In-Ga-Zn oxide (amorphous, 3:2:1 metal atomic ratio), O atom (bonded to 1 In and 2 Ga; 1.93 Å from the defect) at interstitial H (charge +1; as a hydroxyl; nearest metals Ga at 2.4 Å, In at 2.6 Å, Ga at 2.7 Å, Ga at 2.7 Å and In at 3.2 Å) by r²SCAN (remark: not checked against measurements; a learned potential made the glass; without the cell's charged background, about 0.2 eV higher per unit of positive charge; with the core hole its sign may differ) => O 1s BE shift (initial state only) vs. mean O BE of the defect-free film 0.25 eV, initial-state ΔBE(O 1s) vs. the same atom without the defect 0.30 eV
a parallel bilayer of GaSe-type InS on SnSe2 in AbC AbbA stacking, sites lettered from the bottom, anions in capitals, strained to a common lattice by rev-vdW-DF2 (remark: not checked against measurements) => calculated band gap 0.73 eV
indium zinc oxide (amorphous, 1 In per 3 Zn), O atom (bonded to 2 In and 2 Zn; 3.21 Å from the defect) at an O vacancy with one H 2.2 Å away (charge -1; as H on metal; the missing O was bonded to 1 In and 3 Zn; the metals nearest to the vacant site are Zn at 1.6 Å, In at 1.9 Å, Zn at 2.1 Å, Zn at 2.2 Å and Zn at 3.2 Å) by r²SCAN (remark: such values missed their lab check; a learned potential made the glass; the structure isn't a minimum in HSE06; it may ionize in a larger cell; metals trap two of the electrons, and in HSE06 such forms are almost never as stable as charge +1) => ¹⁷O quadrupolar coupling constant C_Q -3.01 MHz, quadrupolar asymmetry 0.56
a-HfO2 functionalized with OH at 6.7 groups/nm², O atom (bonded to S, and to Hf of the surface) of intact adsorbed SOCl2, θ = 0.84 nm⁻² by PBEsol ΔSCF on r²SCAN+rVV10 geometries (remark: not checked against measurements; one small patch, and a learned potential made the glass; at best metastable, as a reacted form is lower) => chemical shift ΔEb of the oxygen 1s binding energy relative to oxygen bonded to sulfur in SOCl2 vapour -1.77 eV
gaseous GeH(GeH3), name: (germyl)hydridogermanium by binary-encounter-Bethe (BEB) theory on G0W0 levels//ωB97X-D3(BJ) (remark: not checked against measurements) => 70 eV total electron ionisation (EI) cross-section 9.67 Å², 100 eV total electron ionisation (EI) cross-section 8.72 Å², 200 eV total electron ionisation (EI) cross-section 6.20 Å², 500 eV total electron ionisation (EI) cross-section 3.34 Å², 1000 eV total electron ionisation (EI) cross-section 1.96 Å²
gaseous WF4(NH2), name: amidotetrafluorotungsten by G0W0@ωB97X-D3(BJ)//ωB97X-D3(BJ) (remark: not checked against measurements) => ionisation energy of occupied level 1, counted from the highest, degenerate levels grouped 8.8 eV, ionisation energy of occupied level 2, counted from the highest, degenerate levels grouped 12.0 eV, ionisation energy of occupied level 3, counted from the highest, degenerate levels grouped 14.3 eV, ionisation energy of occupied level 4, counted from the highest, degenerate levels grouped 14.7 eV, ionisation energy of occupied level 5, counted from the highest, degenerate levels grouped 15.2 eV, ionisation energy of occupied level 6, counted from the highest, degenerate levels grouped 15.6 eV
zircon-type ZrSiO4, Pd_Si by DD-RSH-CAM => minimum Pd–O interatomic distance in charge state -4 1.97 angstrom, distance of the Pd atom from the lattice site, charge -4 0.83 angstrom
monolayer PbSnTe2 in the SnS structure, Sn and Te on top, Pb and Te at the bottom, geometry optimization started from a polar phase by LDA (remark: not checked against measurements; it has no polar well) => VBM relative to the vacuum level above -4.433 eV, conduction band minimum relative to the top vacuum level -3.687 eV
α-cristobalite SiO2(101) surface with 4.9 single silanol groups per nm², band of the rock of CH3 bonded to N (mixed with the antisymmetric N-C stretch of CH3 bonded to N; the 3rd highest in wavenumber of 3 such; 2 modes per cell) at the reacting site after the step Hf-O-H* + Hf(NMe2)4 → Hf-O-Hf(NMe2)3* + HNMe2 (earlier: HfCl4 binds at O-H and loses Cl as HCl, then H2O replaces the grafted group's Cl with OH, releasing HCl (three times)), supercell cross-section 1.6 nm² by r²SCAN+rVV10 (remark: the product may have lower forms) => weight of the assigned motion in the band 73 %
pristine bixbyite Y2O3(111), etch step *OH + *OH → *O + H2O(g) (H2O forming from OH and a neighbouring OH; once the site has reacted with 2 HBr), supercell cross-section 1.94 nm² by r²SCAN+rVV10 (remark: the saddle may be that of another motion) => O-H distance at the transition state (a bond that the reaction forms) 0.97 Å, oxygen–hydrogen separation in the transition state for the bond that breaks 3.02 angstrom, O-Y distance at the transition state (a bond that the reaction breaks, shortest of 3) 2.58 Å, O-Y distance at the transition state (a bond that the reaction breaks, longest of 3) 3.12 Å
amorphous Si2N2O surface bearing 1.7 NH2 groups, 3.4 OH groups and 3.4 NH groups per square nanometer, etch step (*N)(*O)2Si(NH2) + HF(g) → (*N)(*O)2SiF + NH3(g) (HF replacing NH2, with a neighbouring group of the surface as the proton's relay), Si center, neighbors before reaction O (1.63 Å), O (1.64 Å), N (1.71 Å) and N (1.72 Å), scission of the 1.71 Å bond, 1.18 nm² cell by transition-state theory on rev-vdW-DF2//r²SCAN+rVV10 (remark: r2SCAN+rVV10 missed its lab check on barriers; its edge-sharing tetrahedra may be unusually reactive; one patch of a glass that a learned potential made; one site of one small amorphous model; the surface is metastable, as it has a lower form) => log10 of the elementary-step rate per free surface site in s⁻¹ from the gas at p = 1 Torr and T = 250 °C 2.2, log10 of the elementary-step rate per free surface site in s⁻¹ from the gas at p = 1 Torr and T = 600 °C 1.5, log₁₀[k(25 °C)/s⁻¹] for reaction from the adsorbed complex -1.2, log₁₀[k(250 °C)/s⁻¹] for reaction from the adsorbed complex 4.2, log₁₀[k(600 °C)/s⁻¹] for reaction from the adsorbed complex 7.0
amorphous Ga-Zn oxide (Ga:Zn = 1:5), O atom (bonded to 3 Zn; 2.80 Å from the defect) at an O vacancy holding two H (charge 0; as two H on metals; the missing O was bonded to 1 Ga and 3 Zn; nearest metals Zn at 1.6 Å, Ga at 2.0 Å, Zn at 2.2 Å, Zn at 2.3 Å and Ga at 3.3 Å) by r²SCAN (remark: such values missed their lab check; a learned potential made the glass) => ¹⁷O quadrupolar coupling constant C_Q 4.35 MHz, quadrupolar asymmetry 0.10
Y in place of Hf at the 180° domain wall on (010) in polar orthorhombic (Pca21) Hf0.5Zr0.5O2, with the tetragonal pattern kept and the polar layers in register, cations ordered in planes that alternate along c, at -2% biaxial strain across the polar axis, charge -1, defect at (0, 0, 0) of the non-polar parent's cell, one defect per 53 Å² of wall, wall moving with oxygen staying in its cation tetrahedron by LDA on r²SCAN+rVV10 geometries (remark: not checked against measurements; the wall slides freely from some places; uncorrected for its images' field, which can attract the wall) => overall energy barrier for the domain wall to pass the defect, easier direction 0.565 eV, ΔE_barrier for the DW to pass the defect, overall, harder direction 0.572 eV
W in Im-3m, cubic, Ge randomly substituted for W, concentration of 3.0 per 100 host sites by PBEsol => typical Ge–Ge NN distance 5.32 angstrom, typical separation of Ge from its nearest W neighbour 2.73 angstrom, typical W–W NN distance 2.71 angstrom
gaseous AlF3(C2H4), name: (ethylene)trifluoroaluminium by binary-encounter-Bethe (BEB) theory on G0W0 levels//ωB97X-D3(BJ) (remark: not checked against measurements) => ⟨σ_ion v⟩ for Maxwellian electrons at kT_e = 2 eV 4.5e-17 m³/s, ⟨σ_ion v⟩ for Maxwellian electrons at kT_e = 3 eV 6.7e-16 m³/s, ⟨σ_ion v⟩ for Maxwellian electrons at kT_e = 5 eV 7e-15 m³/s, ⟨σ_ion v⟩ for Maxwellian electrons at kT_e = 10 eV 5.1e-14 m³/s
BN in F-43m, O on N's site next to a vacancy of B, charge +1, spin 3/2, about C3v symmetry, nucleus: O with 3 B at 1.55 Å, part of the defect, 2.81 Å from the atom with the most spin by r²SCAN on HSE06 geometries (remark: a state with opposed spins is lower; not HSE06's ground state; in a test radical the isotropic part was over 25% off the all-electron value) => isotropic ¹⁷O hyperfine constant A_iso -8.59 MHz, ¹⁷O anisotropic HFCC A_aniso (A∥ = A_iso + 2A_aniso) -3.57 MHz
aqueous cleavage of the Si-H bond of SiH2(NH2)-H (a cluster model of hydrogen-rich nitride or polysilazane) by water, 3 additional explicit water molecules, pure water, associative mechanism by ωB97M-V/C-PCM//B3LYP-D4 (remark: this method missed its lab check) => complexation free energy at 25 °C (reactant complex minus separated reactants) 19.0 kJ/mol, free energy of TS1 with respect to the isolated reactants at 25 °C (Si–O formation with 4 H transfers) 73.8 kJ/mol, free energy of the adduct intermediate relative to the isolated reactants at 25 °C -11.0 kJ/mol, G(TS2) − G(separated reactants) for Si–H cleavage with 2 H transfers at 25 °C 93.1 kJ/mol, Gibbs free energy of the product complex relative to the separated reactants at 25 °C -94.4 kJ/mol
Ga,P-codoped polar orthorhombic Hf0.5Zr0.5O2 (Pca2₁) with 3.12% Ga and 3.12% P on the cation sites, 0 GPa, Hf15Zr15GaPO64 quasirandom supercell, single configuration, single domain, 1-axis on the long axis, 3-axis on the polarization vector as defined from cubic fluorite by r²SCAN+rVV10 (remark: not checked against measurements) => piezoelectric strain constant d33 -1.8 pm/V, piezoelectric strain constant d31 -4.7 pm/V, piezoelectric strain constant d32 -2.9 pm/V, piezoelectric strain constant d15 -3.4 pm/V, piezoelectric strain constant d24 8.8 pm/V, d33,f (clamped film, along c) -4.18 pm/V
Ge(111), with one F on each top Ge atom, etch step (*Ge)3GeF + MeOH(g) → (*Ge)3Ge(OCH3) + HF(g) (MeOH replacing F), 1.25 nm² cell by r²SCAN+rVV10 (remark: this method missed its lab check on barriers) => E(TS) − E(adsorbed state) 0.46 eV, relative energy of the transition state, with the separated reactants as zero -0.23 eV, transition-state energy relative to the adsorbed products 0.33 eV, effective barrier including desorption, defined as the largest rise from any state to a later state 0.65 eV
SiH2Cl adsorbed on Si-terminated CoSi2(111) precovered with 5.4 Co per nm², 1.12 nm² cell by rev-vdW-DF2 => Bader charge on the adsorbate (net) -0.01 e, ΔΦ (after minus before adsorption) 0.08 eV, highest harmonic wavenumber of the adsorbate 1514 1/cm
In-Ga-Zn oxide (amorphous, 2:3:1 metal atomic ratio), O atom (bonded to 1 In and 2 Ga; to 2 In and 2 Ga without the defect; 2.19 Å from the defect) at an O vacancy holding two H (charge 0; as two H on metals; the missing O was bonded to 2 In and 2 Ga; nearest metals Ga at 2.2 Å, In at 2.3 Å, In at 2.4 Å, Ga at 2.5 Å and In at 3.4 Å) by LAK on r²SCAN geometries (remark: such values missed their lab check; a learned potential made the glass) => ¹⁷O quadrupolar coupling constant C_Q 5.38 MHz
clean (110) facet of RuAl, ordered monolayer of the amine C18H39N (R-NH2 → RNH2*, R = octadecyl), grafting density 5.32 molecules/nm², 2 per simulation cell by optB88-vdW on rev-vdW-DF2 geometries (remark: this kind of calculation missed its lab check; r2SCAN+rVV10's magnetism here may be an artefact; such changes were mostly too negative; noisy by about 0.05 eV; its size may be too small, as electrons may leak into the layer) => coating-induced work function change -3.19 eV
In-Ga-Zn oxide (amorphous, 1:1:4 metal atomic ratio), Ga atom (bonded to 4 O at 1.80 to 1.84 Å), undefected host, quenched structure no. 5 by r²SCAN (remark: such values missed their lab check; a learned potential made the glass) => gallium-71 quadrupolar coupling C_Q -12.1 MHz, quadrupolar asymmetry 0.53
ferroelectric t-PbTiO3(001) (P4mm) between (001)-oriented gold plates with no voltage across them, 17 cation planes, terminated by TiO2, fcc Au lattice-matched to the film, abrupt interfaces, single-domain polarization, planes counted from the negatively bound-charged (P-tail) interface by r²SCAN+rVV10 (remark: not checked against measurements; the electrode is strained by up to 5.7%) => layer-resolved out-of-plane cation–anion polar shift (cation layer 1) 0.29 angstrom, layer-resolved out-of-plane cation–anion polar shift (cation layer 2) 0.30 angstrom, layer-resolved out-of-plane cation–anion polar shift (cation layer 3) 0.29 angstrom, layer-resolved out-of-plane cation–anion polar shift (cation layer 4) 0.35 angstrom, layer-resolved out-of-plane cation–anion polar shift (cation layer 5) 0.28 angstrom, layer-resolved out-of-plane cation–anion polar shift (cation layer 6) 0.35 angstrom
3C-SiC in F-43m, Al on Si's site next to Al on Si's site, 3C polytype, charge -1, spin 1/2, about C2v symmetry, nucleus: Al with 4 C at 1.96 to 2.01 Å, part of the defect, 2.01 Å from the atom with the most spin, mean of 2 alike by PBEsol on HSE06 geometries => ²⁷Al nuclear quadrupole coupling constant (NQCC) 6.85 MHz, site spin magnetisation (Voronoi-cell integration) 0.027 electrons
indium gallium oxide (amorphous, 1 In per 2 Ga), Ga atom (bonded to 5 O; 3.34 Å from the defect) at an O vacancy holding one H (charge -1; as H on metal; the missing O was bonded to 1 In and 3 Ga; nearest metals Ga at 1.7 Å, Ga at 1.9 Å, Ga at 2.2 Å, In at 2.5 Å and Ga at 3.4 Å) by r²SCAN (remark: not checked against measurements; a learned potential made the glass; it may ionize in a larger cell; metals trap two of the electrons, and in HSE06 such forms are almost never as stable as charge +1; without the cell's charged background, about 0.2 eV higher per unit of positive charge; with the core hole its sign may differ) => Ga 1s BE shift (initial state only) vs. mean Ga BE of the defect-free film -0.48 eV, initial-state ΔBE(Ga 1s) vs. the same atom without the defect 0.13 eV
α-quartz GeO2 in P3121, trigonal, (Y_Ge–N_O) defect complex, charge 0, spin 1, about C1 symmetry, nucleus: Ge with 3 O at 1.74 Å and 1 N at 1.87 Å, 1.87 Å from the atom with the most spin by DD-PBE0 on HSE06 geometries => CQ(⁷³Ge) -13.6 MHz, site spin magnetisation (Voronoi-cell integration) 0.004 electrons
transition state of the gas-phase ligand exchange Pt(CH3)2(cod) + SiCl4 → Pt(CH3)(cod)Cl + SiCl3CH3, singlet path; cod: 1,5-cyclooctadiene by ωB97X-D3(BJ) => Si-C distance (forming bond) 1.90 angstrom, Mayer bond order of the forming Si-C bond 1.01
MoH2* → MoH* + H* on the Mo/Si-terminated (110) surface of tetragonal MoSi2 by rev-vdW-DF2 (remark: this method puts whole depositions too far uphill) => reaction energy E_rxn, non-interacting separate adsorbates 0.77 eV
indium gallium oxide (amorphous, 3 In per 1 Ga), In atom (bonded to 6 O; 3.06 Å from the defect) at interstitial H (charge -1; as H on metal; nearest metals In at 1.9 Å, In at 1.9 Å, In at 2.4 Å, In at 3.1 Å and In at 3.2 Å) by r²SCAN (remark: such values missed their lab check, which had only other elements; a learned potential made the glass; usually not the lowest form at this charge) => quadrupole coupling constant C_Q of ¹¹⁵In 245 MHz, quadrupolar asymmetry 0.89
HfZrO4 in Pc, monoclinic, C_O, at an O site coordinated by 2 Hf and 2 Zr (mean distance 2.19 Å), magnetic moment 1 μB in charge state -1 and 0 μB in charge state -2 by DD-r²SCAN (remark: one charge is never the lowest (negative U); the host also self-traps holes; such values missed their lab check) => vertical PL energy, valence band hole captured by the defect at q = -2 2.34 eV, vertical optical ionization energy, hole to the valence band, initial charge state -1 4.44 eV
the reaction Hf(NH2)Cp2Cl2* → Hf(NH2)Cp2Cl* + Cl* on Hf/N-terminated HfN(100) by RPBE//rev-vdW-DF2 (remark: this method puts whole depositions too far uphill; an adsorbate's ring lies on the surface, and has nearly left its metal) => reaction energy E_rxn, non-interacting separate adsorbates -0.65 eV